{"formula": "Li2TiF6", "sg": "P-31m", "case": "neutral Li vacancy, 27-atom cell, from the pure elements", "xc": "PBEsol", "defect formation energy [eV]": 7.12}
{"formula": "cubic Ti2C", "case": "neutral titanium vacancy defect, Ti-rich limit, 24-atom supercell", "xc": "r2SCAN", "defect formation energy [eV]": 4.99}
{"formula": "AgCa2N", "sg": "Cmcm", "case": "neutral silver self-interstitial, 32-atom simulation cell, with respect to the elemental phases", "xc": "r2SCAN", "defect formation energy [eV]": 0.43}
{"formula": "Mg2Ge3O8", "sg": "P63mc", "case": "neutral magnesium vacancy defect (6-fold site), 26-atom simulation cell, with respect to the elemental phases", "xc": "BLYP", "remark": "doubtful: it includes the strain energy of another functional's geometry", "defect formation energy [eV]": 9.47}
{"formula": "MnGa2S2Se2", "sg": "P1", "case": "neutral S interstitial, 35-atom cell, from the pure elements", "xc": "r2SCAN", "defect formation energy [eV]": 1.56}
{"formula": "In3Rh2La3", "sg": "P31m", "case": "neutral indium self-interstitial, 24-atom simulation cell, with respect to the elemental phases", "xc": "HSE06", "remark": "doubtful: it includes the strain energy of another functional's geometry", "defect formation energy [eV]": -0.52}
{"formula": "GaZn3Pt4Ca2", "sg": "P-4m2", "case": "neutral calcium vacancy defect, 30-atom simulation cell, with respect to the elemental phases", "xc": "PET-OMat-S (machine-learned potential)", "defect formation energy [eV]": 3.33}
{"formula": "Bi2Sn4P", "sg": "R-3m", "case": "neutral tin self-interstitial, 28-atom simulation cell, with respect to the elemental phases", "xc": "r2SCAN+SOC", "remark": "doubtful", "defect formation energy [eV]": 1.21}
{"formula": "TaVO4", "sg": "I-4m2", "case": "neutral tantalum vacancy defect, 30-atom simulation cell, with respect to the elemental phases", "xc": "r2SCAN+D3(BJ)", "remark": "doubtful: it includes the strain energy of another functional's geometry", "defect formation energy [eV]": 5.80}
{"formula": "LaMg3Ca2", "sg": "P4/mmm", "case": "neutral calcium vacancy defect, 72-atom simulation cell, with respect to the elemental phases", "xc": "PBEsol", "defect formation energy [eV]": 1.40}
{"formula": "NaK2SbCl6", "sg": "R3", "case": "neutral chlorine self-interstitial, 30-atom simulation cell, with respect to the elemental phases", "xc": "LDA", "remark": "doubtful: it includes the strain energy of another functional's geometry", "defect formation energy [eV]": 0.14}
{"formula": "TaHfTiSe6", "sg": "P1", "case": "neutral tantalum vacancy defect, 36-atom simulation cell, with respect to the elemental phases", "xc": "rVV10", "defect formation energy [eV]": 2.78}